Simulation summary

At the DFT-LDA level, a (100)-oriented surface of CrGeO₄ (I4₁md) (9.3 Å film) shows a magnetization M of 0.33 μ_B/atom.

According to N12, Pt₆Ir₄AlCo (Amm2) (remark: not the ground state) has a magnetization M of 0.21 μ_B/atom.

According to r2SCAN meta-GGA, IrRh₂Co₅ (C222₁) has a magnetization M of 1.61 μ_B/atom.

At the DFT (PBEsol) level, a (010)-oriented surface of Fe₂P₂O₇ (P2₁/c) (4.9 Å film) shows a magnetization M of 0.73 μ_B/atom.

According to DFT (PBEsol), NbCo5PtAl (Amm2) has a magnetization M of 0.53 μ_B/atom.

According to DFT-LDA, a (110)-oriented surface of IrNiO₄ (I4₁md) (4.4 Å film) has a magnetization M of 0.12 μ_B/atom.

At the optB88-vdW level, TlCrBF₆ (P1) shows a magnetization M of 0.44 μ_B/atom.

At the DFT (PBEsol) level, BaAg₂VSe₃S (P1) shows a magnetization M of 0.13 μ_B/atom.

At the HISS level, BaUTe4 (C2/m) (remark: doubtful: the k-mesh, or the interpolation on it, may be too coarse) shows a magnetization M of 0.39 μ_B/atom.

At the PBEsol+U level, a (001)-oriented surface of NaCuF₃ (Pnma) (10.7 Å film) (remark: doubtful: the run may have ended in a false, metastable or unconverged electronic or spin state) shows a magnetization M of 0.00 μ_B/atom.

According to PBEsol+U, the (100) surface of Ba2CuGe2O7 (P-421m) (12.7 Å film) has a magnetization M of 0.08 μ_B/atom.

According to HSE06 hybrid DFT, GeCr₂VSe₄S₂ (P1) has a magnetization M of 0.71 μ_B/atom.